DFT results

With r2SCAN, from the Fermi surface, we obtain for Cs$_{2}$Au$_{2}$Cl$_{5}$ (Cmmm) a mean plasma energy ħω_p of 2.07 eV.
With HSE, we obtain for CuScSeS (C2/m) an average volume per atom of 20 Å3/atom.
With GGA-PBEsol, we obtain for Ti2OsRh (Fm-3m) a logarithmically averaged phonon energy ħω_log of 15.9 meV, an intrinsic London penetration depth of 53 nm, a coherence length ξ of the defect-free superconductor of 87 nm, a spread of SC gap Δ(k) over the FS of 51 % and an electron–phonon coupling constant times mean square phonon energy of 226 meV².
Calculations on Zn(SeCN)$_{2}$ (zinc selenocyanate) (I$\bar{4}$) with r2SCAN, of the electrons alone, at long wavelengths yield a real part of the refractive index of 1.823 and an optical birefringence of 0.057.
With r2SCAN+rVV10, we obtain for Tl$_{2}$ZnTe$_{2}$ (Ibam) an average volume per atom of 33 Å3/atom.
Calculations on Cs4(N3)3Br (Im-3) with r²SCAN yield an average volume per atom of 24 Å3/atom.
With r2SCAN+rVV10, we obtain for TiO(SeO$_{4}$) (P2$_{1}$/c) (window: 700 1400) a dominant Raman peak position (700–1400 cm⁻¹ window) of 705 cm-1, a Raman efficiency of the most intense line between 700 and 1400 cm⁻¹ of 3954.4 10⁻⁹ per cm and steradian, a Raman efficiency summed over all non-longitudinal modes between 700 and 1400 cm⁻¹ of 4693.2 10⁻⁹ per cm and steradian, a Raman area ratio A$_{peak}$/A$_{total}$ (strongest peak within 700–1400 cm⁻¹ over full spectrum) of 61 % and a highest zone-centre vibrational wavenumber excluding the longitudinal-optical (LO) shift of 1004 cm-1.
Calculations on ordered TiSb$_{0.5}$P$_{0.5}$ (P6$_{3}$/mmc) with phonons alone in PBEsol, at 300 K yield an electronic mean free path ℓ at T = 300 K of 13.3 nm.
With r2SCAN with spin-orbit coupling, we obtain for Na$_{2}$CdSn (P6$_{3}$/mmc) an E$_{g}$ (r2SCAN+SOC) of 0.00 eV.
Calculations on Li$_{3}$TaS$_{4}$ (I$\bar{4}$2m) with r2SCAN+rVV10 yield an average volume per atom of 21 Å3/atom.
With r²SCAN, we obtain for RbLiSiF$_{6}$ (P3m1) a calculated direct band gap of 8.32 eV.
Calculations on GaF$_{3}$ (gallium fluoride) (R$\bar{3}$c) with r²SCAN yield an E$_{form}$ of -2.9 eV per atom. In experiments on it, the formation enthalpy is -3.0134 eV/atom (298 K).